Relaxed structures from a DFT study of one N2 molecule in amorphous WO3

They can include metastable forms, forms that only their symmetry keeps from distorting, and reference structures, such as a clean host or a free molecule. Many lattices were held, and may come from another functional. Learned potentials proposed many of the starting structures, and made any amorphous part.

A cell of the film with one added N2 (2 N, 81 O and 27 W atoms), relaxed in r2SCAN+rVV10:
110
Lattice="11.4241 1.3302 -2.0647 1.1292 13.9252 0.4156 -1.9872 0.5118 13.5165" pbc="T T T"
O 11.595 9.251 -1.122
O 6.887 12.12 -0.599
O 8.933 2.529 -0.396
O 9.59 11.37 -0.054
O 5.287 6.128 0.044
O 4.289 9.658 -0.014
O 8.663 13.997 0.037
O 7.027 8.906 0.192
W 7.586 1.774 0.304
O 1.608 10.388 0.266
W 1.762 8.453 0.746
O 4.657 12.535 0.738
O 2.832 6.939 1.004
W 5.622 9.228 1.098
O 6.609 3.12 1.232
W 4.44 6.063 1.518
O 3.995 4.311 1.578
O 8.284 1.332 2.005
O 4.526 1.905 2.097
O 5.181 7.806 2.169
O 5.98 10.683 2.157
O 6.735 13.378 2.195
O 2.25 9.219 2.414
W 5.3 12.486 2.458
W 5.529 3.451 2.744
O 0.887 11.656 2.743
O 1.731 2.413 2.786
O 5.813 5.264 2.823
O 3.613 11.405 3.229
O 4.24 13.853 3.21
O 9.939 9.625 3.251
W 3.156 1.719 3.386
O 3.257 6.252 3.525
W 2.009 10.705 3.579
O 6.835 2.608 3.745
W 8.334 1.286 3.874
O 10.406 6.138 3.987
O 4.216 3.193 4.11
O 10.704 13.855 4.273
O 9.518 2.478 4.436
O 5.983 12.062 4.391
O 8.141 13.73 4.536
O 0.617 6.664 4.604
O 1.016 9.384 4.619
W 2.426 5.937 5.02
O 1.524 4.317 5.134
O 2.91 1.179 5.19
N 4.121 9.449 5.229
O 8.523 11.136 5.285
O 1.836 11.617 5.387
W 0.173 8.124 5.626
W 7.181 12.553 5.597
N 5.102 9.181 5.677
O 3.846 5.203 6.044
O 2.436 7.358 6.186
W 10.108 11.533 6.155
O 0.556 2.161 6.267
O 6.354 14.118 6.269
O 9.052 15.24 6.322
W 0.333 3.995 6.679
W 3.902 1.12 6.799
O 0.069 10.038 6.943
W 1.113 11.866 7.028
O 8.882 12.836 6.989
O 6.494 11.638 7.099
O 3.252 2.881 7.227
O 10.368 10.353 7.339
O 1.43 13.615 7.341
O 0.231 7.482 7.42
O 1.464 5.108 7.648
W 9.908 14.413 7.641
W 3.963 4.559 7.795
W -0.1 1.356 7.911
O 5.65 4.435 7.927
O 5.316 1.602 7.981
O 2.345 11.21 8.105
O 4.283 13.805 8.102
O -0.56 3.153 8.198
W 1.818 7.088 8.413
O 3.541 6.251 8.487
O 2.519 8.75 8.734
O -0.202 11.774 8.683
O 1.303 1.339 8.864
O 4.847 10.563 9.011
W 6.518 11.373 9.026
O 7.246 13.13 9.026
O 9.065 15.1 9.039
O 7.74 10.203 9.057
O 10.382 12.901 9.059
O -0.055 14.221 9.549
O 3.624 3.851 9.655
O 1.153 6.686 9.916
W 3.169 10.19 9.912
W 7.193 14.763 9.966
O 6.335 2.652 10.251
O 1.427 10.338 10.63
O 3.417 11.904 10.819
O 5.688 14.501 10.816
W 4.938 3.662 10.895
O 6.423 11.751 10.924
O 3.826 9.131 11.056
O 5.523 5.202 11.297
O 8.066 13.812 11.394
O 3.088 14.559 11.868
W 0.29 10.877 12.053
O 1.295 12.415 12.204
O 4.312 2.827 12.379
O 0.043 8.995 12.376
W 3.135 12.946 12.355
W 6.734 12.882 12.414

A cell of the film with one added N2 (2 N, 81 O and 27 W atoms), relaxed in r2SCAN+rVV10:
110
Lattice="11.4241 1.3302 -2.0647 1.1292 13.9252 0.4156 -1.9872 0.5118 13.5165" pbc="T T T"
O 11.586 9.209 -1.164
O 6.887 12.129 -0.583
O 8.902 2.556 -0.403
O 5.273 6.04 0.036
O 4.257 9.642 0
O 9.598 11.388 -0.042
O 8.649 14.009 0.043
O 6.998 8.91 0.136
O 1.571 10.376 0.245
W 7.565 1.786 0.302
W 1.746 8.438 0.718
O 4.645 12.501 0.764
O 2.833 6.936 0.981
W 5.615 9.208 1.081
O 6.543 3.089 1.234
N 8.438 6.197 1.371
N 8.846 5.167 1.474
W 4.42 6.026 1.508
O 3.94 4.284 1.6
O 8.274 1.351 2.001
O 4.469 1.865 2.108
O 5.198 7.764 2.128
O 5.995 10.654 2.148
O 6.721 13.354 2.214
O 2.189 9.224 2.39
W 5.302 12.442 2.482
O 0.961 11.739 2.7
O 1.68 2.343 2.819
W 5.473 3.415 2.757
O 5.773 5.225 2.831
O 4.21 13.784 3.237
O 9.945 9.644 3.265
O 3.666 11.281 3.326
W 3.114 1.658 3.405
O 3.244 6.261 3.504
W 1.995 10.71 3.561
O 6.799 2.591 3.746
W 8.327 1.297 3.869
O 10.408 6.196 4.018
O 4.172 3.142 4.127
O 10.699 13.87 4.27
O 9.502 2.498 4.427
O 6.006 12.033 4.401
O 8.14 13.728 4.537
O 0.616 6.691 4.602
O 1.024 9.405 4.622
W 2.43 5.959 5.01
O 1.508 4.348 5.129
O 2.882 1.134 5.215
O 8.54 11.135 5.297
O 1.823 11.631 5.376
W 0.179 8.143 5.633
W 7.194 12.549 5.604
O 3.845 5.202 6.02
O 2.46 7.387 6.164
W 10.122 11.546 6.163
O 0.541 2.192 6.255
O 6.346 14.109 6.269
O 9.044 15.25 6.319
W 0.333 4.026 6.683
W 3.901 1.107 6.811
O 0.077 10.053 6.945
W 1.116 11.886 7.022
O 8.889 12.848 6.989
O 6.513 11.636 7.114
O 3.259 2.878 7.218
O 10.389 10.368 7.348
O 1.426 13.639 7.325
O 0.256 7.491 7.419
O 1.485 5.118 7.647
W 9.909 14.433 7.637
W 3.971 4.559 7.773
W -0.103 1.378 7.898
O 5.657 4.427 7.89
O 5.32 1.596 7.983
O 2.349 11.238 8.103
O 4.298 13.797 8.135
O -0.559 3.175 8.197
W 1.851 7.105 8.407
O 3.567 6.263 8.46
O 2.536 8.771 8.721
O -0.197 11.796 8.679
O 1.302 1.355 8.848
O 4.853 10.585 9.028
W 6.529 11.381 9.035
O 10.385 12.92 9.048
O 7.266 13.133 9.042
O 9.069 15.116 9.038
O 7.745 10.205 9.081
O -0.059 14.246 9.537
O 3.64 3.871 9.641
O 1.197 6.702 9.914
W 3.17 10.209 9.914
W 7.198 14.772 9.974
O 6.336 2.665 10.248
O 1.425 10.352 10.621
O 3.416 11.914 10.838
O 5.69 14.507 10.816
W 4.942 3.679 10.892
O 6.427 11.762 10.94
O 3.814 9.137 11.052
O 5.528 5.218 11.302
O 8.066 13.83 11.411
O 3.08 14.562 11.9
W 0.282 10.882 12.046
O 1.292 12.412 12.22
O 4.299 2.839 12.365
O 0.037 8.994 12.352
W 3.133 12.946 12.38
W 6.734 12.89 12.422

A cell of the film with one added N2 (2 N, 81 O and 27 W atoms), relaxed in r2SCAN+rVV10:
110
Lattice="11.4241 1.3302 -2.0647 1.1292 13.9252 0.4156 -1.9872 0.5118 13.5165" pbc="T T T"
O 11.542 9.266 -1.207
O 6.909 12.096 -0.584
O 8.902 2.554 -0.397
O 5.204 6.051 0.007
O 4.329 9.673 -0.041
O 9.623 11.389 -0.039
O 8.654 14.003 0.032
O 7.032 8.822 0.179
O 1.603 10.386 0.236
W 7.562 1.78 0.296
W 1.722 8.445 0.706
O 4.665 12.49 0.762
O 2.761 6.911 0.978
W 5.635 9.187 1.079
O 6.55 3.095 1.221
W 4.366 6.018 1.487
O 3.922 4.267 1.584
O 8.264 1.342 1.997
O 4.488 1.854 2.097
O 5.111 7.764 2.106
O 6.022 10.641 2.136
O 6.748 13.337 2.208
O 2.177 9.222 2.377
W 5.331 12.424 2.476
W 5.474 3.419 2.741
O 0.983 11.746 2.693
O 1.691 2.312 2.794
O 5.752 5.232 2.799
O 9.967 9.688 3.232
O 4.24 13.765 3.236
O 3.689 11.261 3.317
W 3.129 1.644 3.391
O 3.224 6.242 3.495
W 2.013 10.71 3.552
O 6.799 2.599 3.736
W 8.323 1.294 3.866
O 10.382 6.19 3.988
N 7.419 8.282 3.984
O 4.171 3.14 4.108
O 10.702 13.874 4.266
O 9.496 2.498 4.421
O 6.027 12.009 4.397
O 8.141 13.727 4.54
O 0.61 6.693 4.594
O 1.076 9.403 4.633
W 2.418 5.943 5.005
N 7.699 7.944 5.005
O 1.49 4.34 5.115
O 2.887 1.129 5.203
O 8.562 11.132 5.291
O 1.831 11.646 5.365
W 0.194 8.151 5.622
W 7.204 12.536 5.606
O 3.837 5.192 6.012
O 0.535 2.195 6.249
O 2.452 7.373 6.162
W 10.141 11.549 6.16
O 6.34 14.085 6.271
O 9.043 15.251 6.317
W 0.305 4.029 6.67
W 3.897 1.098 6.804
O 0.094 10.063 6.94
W 1.127 11.891 7.013
O 8.9 12.845 6.984
O 6.534 11.614 7.112
O 3.261 2.869 7.207
O 10.41 10.373 7.347
O 1.428 13.646 7.325
O 0.244 7.5 7.408
O 1.461 5.122 7.626
W 9.913 14.433 7.631
W 3.967 4.55 7.766
W -0.107 1.382 7.893
O 5.653 4.422 7.885
O 5.318 1.581 7.976
O 2.363 11.242 8.089
O 4.28 13.798 8.13
O -0.582 3.18 8.183
W 1.843 7.104 8.392
O 3.553 6.25 8.453
O 2.538 8.767 8.709
O -0.186 11.803 8.675
O 1.294 1.376 8.848
O 4.87 10.569 9.02
W 6.55 11.361 9.037
O 10.397 12.92 9.042
O 7.276 13.117 9.035
O 9.07 15.11 9.034
O 7.767 10.185 9.08
O -0.06 14.252 9.534
O 3.631 3.856 9.628
O 1.183 6.702 9.897
W 3.185 10.201 9.902
W 7.201 14.757 9.966
O 6.33 2.65 10.242
O 1.438 10.353 10.605
O 3.437 11.899 10.83
O 5.695 14.482 10.81
W 4.934 3.665 10.88
O 6.453 11.743 10.938
O 3.822 9.126 11.041
O 5.52 5.204 11.285
O 8.077 13.822 11.403
O 3.117 14.542 11.903
W 0.302 10.886 12.032
O 1.308 12.419 12.202
O 0.06 8.999 12.348
O 4.297 2.827 12.357
W 3.155 12.924 12.379
W 6.752 12.88 12.421

A cell of the film with one added N2 (2 N, 81 O and 27 W atoms), relaxed in r2SCAN+rVV10:
110
Lattice="11.4241 1.3302 -2.0647 1.1292 13.9252 0.4156 -1.9872 0.5118 13.5165" pbc="T T T"
O 11.578 9.242 -1.166
O 6.897 12.118 -0.571
O 8.909 2.554 -0.387
O 5.256 6.08 0.042
O 4.292 9.66 -0.004
O 9.612 11.385 -0.034
O 8.654 14.006 0.05
O 7.026 8.885 0.174
W 7.569 1.784 0.311
O 1.591 10.39 0.255
W 1.746 8.453 0.729
O 4.655 12.501 0.774
O 2.819 6.942 1.006
W 5.631 9.21 1.094
O 6.563 3.102 1.239
W 4.416 6.043 1.52
O 3.951 4.296 1.601
O 8.277 1.345 2.009
O 4.482 1.878 2.105
O 5.186 7.78 2.149
O 6.01 10.659 2.156
O 6.732 13.36 2.22
O 2.192 9.235 2.401
W 5.314 12.448 2.491
O 0.96 11.747 2.713
O 1.692 2.351 2.811
W 5.486 3.428 2.758
O 5.784 5.238 2.832
O 4.226 13.794 3.242
O 9.956 9.654 3.254
O 3.67 11.294 3.33
W 3.127 1.671 3.401
O 3.26 6.267 3.526
W 2.001 10.721 3.572
O 6.799 2.582 3.745
W 8.326 1.298 3.88
O 10.41 6.171 3.986
O 4.181 3.157 4.124
O 10.704 13.874 4.281
O 9.502 2.5 4.435
O 6.013 12.03 4.407
O 8.145 13.725 4.549
O 0.63 6.693 4.615
O 1.045 9.409 4.637
W 2.442 5.961 5.03
O 1.528 4.346 5.136
O 2.891 1.15 5.212
O 8.548 11.134 5.308
O 1.827 11.641 5.387
N 7.614 5.059 5.608
W 0.186 8.149 5.638
W 7.197 12.547 5.615
N 7.91 6.084 5.922
O 3.858 5.208 6.046
O 2.465 7.388 6.185
W 10.128 11.549 6.174
O 0.55 2.188 6.265
O 6.341 14.1 6.276
O 9.043 15.253 6.328
W 0.335 4.022 6.677
W 3.901 1.116 6.812
O 0.082 10.057 6.954
W 1.118 11.891 7.033
O 8.891 12.849 6.999
O 6.519 11.628 7.122
O 3.257 2.882 7.227
O 1.428 13.644 7.343
O 0.247 7.495 7.424
O 10.397 10.373 7.36
O 1.475 5.124 7.648
W 9.908 14.435 7.645
W 3.961 4.562 7.8
W -0.105 1.382 7.911
O 5.646 4.431 7.947
O 5.325 1.598 7.978
O 2.352 11.239 8.111
O 4.285 13.814 8.136
O -0.564 3.182 8.195
W 1.837 7.107 8.418
O 3.552 6.26 8.489
O 2.529 8.77 8.736
O -0.194 11.801 8.69
O 1.294 1.369 8.869
O 4.859 10.58 9.035
W 6.537 11.377 9.044
O 7.263 13.131 9.047
O 9.067 15.117 9.046
O 7.757 10.204 9.093
O 10.388 12.923 9.058
O -0.062 14.253 9.548
O 3.606 3.857 9.656
O 1.172 6.704 9.921
W 3.176 10.209 9.921
W 7.191 14.773 9.977
O 6.325 2.663 10.255
O 1.43 10.36 10.627
O 3.425 11.912 10.845
O 5.678 14.514 10.809
W 4.922 3.669 10.896
O 6.434 11.759 10.949
O 3.818 9.139 11.062
O 5.5 5.21 11.301
O 8.06 13.832 11.413
O 3.096 14.558 11.914
W 0.291 10.89 12.051
O 1.299 12.423 12.223
O 4.298 2.83 12.377
O 0.052 9.003 12.366
W 3.142 12.941 12.39
W 6.742 12.885 12.434

A cell of the film with one added N2 (2 N, 81 O and 27 W atoms), relaxed in r2SCAN+rVV10:
110
Lattice="11.4241 1.3302 -2.0647 1.1292 13.9252 0.4156 -1.9872 0.5118 13.5165" pbc="T T T"
O 11.579 9.239 -1.218
O 6.918 12.119 -0.598
O 8.897 2.591 -0.407
O 9.633 11.408 -0.056
O 5.25 6.024 0.014
O 4.294 9.645 -0.035
O 8.662 14.025 0.012
O 7.023 8.855 0.131
O 1.598 10.39 0.218
W 7.559 1.802 0.276
W 1.748 8.45 0.685
O 4.673 12.482 0.747
N 0.29 4.491 0.912
O 2.818 6.937 0.949
W 5.635 9.186 1.057
O 6.528 3.089 1.211
W 4.396 6.014 1.485
O 3.909 4.276 1.584
N 0.674 4.92 1.863
O 8.264 1.355 1.976
O 4.46 1.851 2.083
O 5.183 7.753 2.101
O 6.027 10.631 2.125
O 6.747 13.334 2.199
O 2.186 9.225 2.362
W 5.332 12.415 2.463
W 5.457 3.402 2.74
O 1 11.759 2.67
O 1.659 2.27 2.802
O 5.75 5.212 2.809
O 9.939 9.67 3.239
O 4.235 13.749 3.224
O 3.694 11.251 3.309
W 3.112 1.623 3.386
O 3.235 6.278 3.475
W 2.012 10.711 3.536
O 6.784 2.58 3.723
W 8.329 1.291 3.843
O 10.388 6.185 3.96
O 4.152 3.122 4.104
O 10.707 13.874 4.238
O 9.497 2.501 4.395
O 6.029 12.008 4.386
O 8.15 13.717 4.521
O 0.601 6.706 4.582
O 1.021 9.418 4.591
W 2.411 5.967 4.973
O 1.494 4.352 5.083
O 2.882 1.105 5.197
O 8.56 11.127 5.289
O 1.838 11.636 5.352
W 0.172 8.163 5.608
W 7.208 12.539 5.591
O 3.828 5.202 5.98
O 2.454 7.391 6.134
W 10.141 11.55 6.149
O 0.539 2.196 6.219
O 6.349 14.095 6.25
O 9.049 15.251 6.292
W 0.318 4.032 6.634
W 3.905 1.098 6.791
O 0.091 10.062 6.922
W 1.131 11.892 6.998
O 8.905 12.849 6.971
O 6.532 11.627 7.102
O 3.263 2.87 7.179
O 10.418 10.38 7.34
O 1.432 13.647 7.299
O 0.249 7.505 7.392
O 1.467 5.129 7.598
W 9.919 14.441 7.612
W 3.967 4.557 7.729
O 5.654 4.429 7.84
W -0.101 1.389 7.866
O 5.326 1.594 7.957
O 2.366 11.246 8.076
O 4.304 13.795 8.127
O -0.567 3.183 8.157
O 3.559 6.257 8.423
W 1.849 7.108 8.369
O 2.543 8.772 8.692
O -0.184 11.807 8.651
O 1.303 1.377 8.817
O 4.875 10.577 9.013
W 6.552 11.377 9.025
O 10.405 12.936 9.023
O 7.281 13.132 9.022
O 9.076 15.125 9.011
O 7.772 10.204 9.069
O -0.054 14.258 9.509
O 3.64 3.865 9.597
O 1.193 6.701 9.875
W 3.187 10.202 9.887
W 7.209 14.774 9.949
O 6.338 2.67 10.221
O 1.443 10.364 10.589
O 3.444 11.904 10.82
O 5.703 14.501 10.794
W 4.939 3.684 10.854
O 6.457 11.761 10.926
O 3.819 9.125 11.026
O 5.519 5.226 11.255
O 8.086 13.841 11.386
O 3.114 14.552 11.883
W 0.303 10.894 12.017
O 1.318 12.419 12.195
O 4.301 2.848 12.332
O 0.056 9.008 12.321
W 3.163 12.935 12.361
W 6.761 12.899 12.405

A cell of the film with one added N2 (2 N, 81 O and 27 W atoms), relaxed in r2SCAN+rVV10:
110
Lattice="11.4241 1.3302 -2.0647 1.1292 13.9252 0.4156 -1.9872 0.5118 13.5165" pbc="T T T"
O 11.579 9.241 -1.215
N 11.386 5.835 -0.961
O 6.917 12.12 -0.602
O 8.907 2.586 -0.408
O 9.632 11.408 -0.058
O 5.248 6.029 0.012
O 4.296 9.645 -0.039
O 8.663 14.025 0.009
O 7.026 8.855 0.131
O 1.601 10.39 0.217
W 7.566 1.802 0.275
W 1.749 8.449 0.686
O 4.674 12.482 0.743
O 2.817 6.935 0.951
W 5.635 9.187 1.055
O 6.541 3.096 1.209
W 4.398 6.016 1.485
O 3.92 4.275 1.582
N 0.6 4.949 1.898
O 8.269 1.353 1.975
O 4.478 1.853 2.082
O 5.182 7.756 2.101
O 6.026 10.631 2.124
O 6.751 13.332 2.193
O 2.189 9.225 2.362
W 5.334 12.418 2.458
W 5.471 3.408 2.738
O 0.995 11.755 2.672
O 1.678 2.285 2.789
O 5.759 5.219 2.806
O 9.944 9.668 3.236
O 4.24 13.756 3.217
O 3.692 11.258 3.304
W 3.124 1.63 3.379
O 3.24 6.277 3.475
W 2.013 10.711 3.536
O 6.797 2.587 3.723
W 8.334 1.291 3.842
O 10.393 6.174 3.955
O 4.165 3.127 4.1
O 10.711 13.873 4.238
O 9.505 2.498 4.395
O 6.03 12.012 4.382
O 8.153 13.72 4.518
O 0.604 6.701 4.583
O 1.03 9.414 4.592
W 2.417 5.964 4.973
O 1.501 4.347 5.08
O 2.889 1.11 5.189
O 8.561 11.128 5.285
O 1.84 11.633 5.351
W 0.177 8.16 5.607
W 7.21 12.54 5.588
O 3.834 5.2 5.979
O 2.459 7.387 6.134
W 10.142 11.549 6.146
O 0.547 2.19 6.22
O 6.353 14.097 6.246
O 9.054 15.25 6.291
W 0.326 4.026 6.631
W 3.908 1.099 6.785
O 0.093 10.06 6.921
W 1.133 11.889 6.997
O 8.906 12.848 6.969
O 6.533 11.628 7.098
O 3.264 2.87 7.177
O 10.417 10.377 7.336
O 1.437 13.643 7.3
O 0.253 7.503 7.391
O 1.472 5.127 7.595
W 9.922 14.439 7.611
W 3.972 4.555 7.728
O 5.658 4.425 7.842
W -0.096 1.385 7.868
O 5.327 1.594 7.954
O 2.368 11.241 8.075
O 4.304 13.795 8.117
O -0.559 3.18 8.157
O 3.565 6.255 8.421
W 1.852 7.105 8.368
O 2.546 8.768 8.693
O -0.181 11.804 8.65
O 1.308 1.37 8.819
O 4.876 10.578 9.009
W 6.552 11.377 9.021
O 10.407 12.933 9.022
O 7.282 13.132 9.018
O 9.079 15.123 9.01
O 7.772 10.204 9.064
O -0.05 14.255 9.51
O 3.642 3.864 9.596
O 1.199 6.694 9.874
W 3.189 10.202 9.885
W 7.21 14.774 9.946
O 6.342 2.669 10.218
O 1.445 10.359 10.59
W 4.944 3.684 10.85
O 3.444 11.905 10.815
O 5.705 14.504 10.791
O 6.457 11.762 10.922
O 3.825 9.127 11.025
O 5.526 5.227 11.245
O 8.086 13.839 11.383
O 3.114 14.553 11.88
W 0.305 10.891 12.016
O 1.318 12.418 12.192
O 4.309 2.854 12.332
O 0.056 9.005 12.323
W 3.163 12.935 12.357
W 6.761 12.9 12.402

A cell of the film with one added N2 (2 N, 81 O and 27 W atoms), relaxed in r2SCAN+rVV10:
110
Lattice="13.3709 -1.4436 -0.6375 -1.4466 11.2492 -0.8458 -0.6031 -0.8131 14.2125" pbc="T T T"
O 10.506 9.117 -0.859
W 4.982 8.32 -0.661
O 6.454 4.571 -0.601
O 10.889 0.486 -0.48
O -0.313 8.337 -0.363
O 12.224 4.425 -0.339
W 1.41 8.793 -0.119
O 5.698 6.991 0.099
O 3.306 8.447 0.14
O 1.908 1.933 0.245
O 5.808 9.742 0.209
W 7.003 0.32 0.449
O 1.339 10.534 0.412
O 4.387 2.781 0.678
W 3.536 1.156 1.054
O 5.245 0.453 1.32
O 7.914 1.11 1.635
O 1.281 8.284 1.856
O 6.208 7.43 2.719
O 3.037 1.464 2.751
O 3.467 9.613 3.028
W 1.837 9.215 3.308
O 2.368 -0.472 4.364
N 5.676 1.263 4.364
O 3.194 3.352 4.427
W 6.154 7.096 4.378
O 4.448 5.963 4.484
N 6.679 0.829 4.568
O 6.914 5.385 4.588
W 2.516 1.458 4.723
O 1.706 8.252 4.819
O 0.893 1.844 5.04
O 7.707 7.877 5.037
O 5.077 8.558 5.138
W 3.672 4.681 5.512
O 2.083 5.757 5.509
O 8.019 3.187 5.926
O -0.4 6.819 5.892
O 3.301 1.308 6.245
O 5.294 4.125 6.189
W 7.206 4.611 6.332
W 1.183 7.13 6.411
O 8.545 5.906 6.53
O 5.932 6.735 6.707
W 8.118 7.76 6.95
O 3.269 7.671 6.995
W 4.925 8.329 6.974
O 9.637 8.499 7.106
O 2.894 4.218 7.186
O 6.847 9.048 7.23
O 0.808 8.834 7.276
O 4.549 10.046 7.664
O 1.219 6.065 7.991
O 7.188 4.531 8.244
O 11.828 4.205 8.26
O 8.157 0.696 8.369
O 0.538 3.433 8.474
W -0.013 9.836 8.599
W 1.873 4.446 8.737
O 7.797 7.044 8.743
O 0.193 -0.34 9.02
O 5.138 7.837 8.965
O 5.298 1.243 9.135
O -1.139 8.347 9.082
O 2.769 0.082 9.182
W 11.46 5.472 9.329
O 3.025 2.911 9.392
O 9.672 5.404 9.437
O 3.438 5.678 9.441
W 7.023 0.116 9.485
W 7.574 5.546 9.807
W 3.742 1.377 10.008
O 5.841 5.658 10.287
W 4.347 6.955 10.271
O 0.613 9.852 10.328
O 2.942 8.221 10.37
O 7.903 -0.955 10.601
O 1.427 4.824 10.66
O 7.922 3.971 10.783
O 7.215 1.487 10.853
O 11.053 7.278 10.915
O 8.71 9.003 11.001
O 4.439 -0.224 11.126
W 2.297 9.737 11.343
O 9.67 0.812 11.404
O 8.038 6.547 11.361
O 2.169 1.407 11.472
O 4.629 2.33 11.501
O 10.339 3.322 11.499
O -1.075 6.323 11.524
W 8.643 2.452 11.582
W 9.595 7.494 11.877
O 5.225 7.592 11.864
O 3.254 6.158 12.132
O -0.512 0.783 12.248
W 9.324 -0.71 12.388
W 1.927 4.886 12.41
O 1.169 8.407 12.38
W 11.259 4.608 12.544
O 3.675 9.472 12.508
W 0.891 1.632 12.716
O 0.509 3.402 12.688
O 9.871 5.688 12.88
O 8.268 2.509 13.234
O 3.079 3.685 13.153
O 7.71 -0.818 13.289
W 4.741 2.524 13.311
O 3.076 -0.259 13.418
O 5.779 0.993 13.614
O 1.03 5.89 13.562

A cell of the film with one added N2 (2 N, 81 O and 27 W atoms), relaxed in r2SCAN+rVV10:
110
Lattice="13.3709 -1.4436 -0.6375 -1.4466 11.2492 -0.8458 -0.6031 -0.8131 14.2125" pbc="T T T"
O 10.38 9.343 -0.926
W 4.952 8.274 -0.681
O 6.762 4.417 -0.525
O -0.318 8.382 -0.297
O 11.972 4.612 -0.224
W 1.433 8.797 -0.085
O 5.726 6.94 0.01
O 5.811 9.705 0.134
O 3.302 8.404 0.184
W 7.111 0.274 0.313
O 1.433 10.521 0.487
O 1.926 1.87 0.602
O 4.426 2.749 0.58
W 3.665 1.146 1.174
O 5.33 0.418 1.277
O 8.032 1.096 1.469
O 1.271 8.249 1.897
O 6.224 7.247 2.763
O 3.322 1.416 2.913
O 3.416 9.607 3.119
W 1.787 9.179 3.36
N 10.807 8.776 4.301
O 2.301 -0.505 4.374
W 6.143 6.977 4.434
O 3.165 3.316 4.486
O 4.399 5.899 4.543
N 11.806 8.315 4.456
O 6.857 5.261 4.719
W 2.575 1.385 4.795
O 1.639 8.22 4.874
O 7.691 7.765 5.104
O 0.985 1.795 5.25
O 5.063 8.448 5.155
O 1.982 5.717 5.538
W 3.577 4.656 5.574
O -0.48 6.842 5.979
O 3.506 1.2 6.224
O 7.847 3.09 6.172
O 5.16 4.121 6.356
W 7.083 4.558 6.51
W 1.12 7.098 6.471
O 8.469 5.813 6.673
O 5.902 6.663 6.777
O 3.229 7.551 7.011
W 8.062 7.686 7.023
W 4.868 8.255 6.993
O 2.719 4.13 7.202
O 9.591 8.408 7.209
O 6.786 8.972 7.29
O 0.838 8.819 7.354
O 7.995 0.333 7.609
O 4.457 9.993 7.555
O 1.132 6.013 8.04
O 11.723 4.345 8.325
O 7.071 4.533 8.434
W -0.037 9.884 8.581
O 0.476 3.381 8.674
W 1.822 4.407 8.801
O 7.695 7.039 8.83
O 0.236 -0.279 8.861
W 7.033 0.209 8.999
O 5.037 7.836 9.001
O 5.351 1.236 9.077
O -1.222 8.478 9.089
O 2.799 0.144 9.211
O 3.095 2.954 9.412
W 11.347 5.623 9.381
O 3.332 5.69 9.461
O 9.562 5.459 9.551
O 7.825 1.935 9.651
W 3.792 1.414 10.04
W 7.467 5.589 9.957
W 4.241 6.96 10.315
O 2.818 8.265 10.342
O 0.548 9.952 10.335
O 7.826 -0.57 10.401
O 5.719 5.675 10.425
O 1.425 4.731 10.787
O 10.901 7.463 10.849
O 9.929 0.879 10.895
O 8.606 9.253 10.904
O 7.88 4.088 11.022
W 8.793 2.437 11.107
O 4.439 -0.205 11.165
W 2.237 9.754 11.311
O 4.916 2.378 11.441
O 7.896 6.745 11.427
O 2.459 1.499 11.503
O 10.33 3.437 11.536
O -1.176 6.517 11.561
O 5.138 7.711 11.835
W 9.446 7.745 11.805
W 9.275 -0.379 12.142
O 3.213 6.236 12.127
O -0.092 0.583 12.391
O 1.124 8.428 12.416
O 8.112 1.637 12.494
W 1.976 4.796 12.503
O 3.541 9.522 12.526
W 11.159 4.786 12.618
O 9.799 5.902 12.848
W 1.318 1.335 12.959
O 0.965 3.163 12.965
O 3.438 3.87 13.134
O 7.738 -0.896 13.154
W 4.907 2.553 13.261
O 2.827 -0.145 13.39
O 10.25 0.072 13.453
O 5.765 0.904 13.543
O 1.021 5.849 13.567
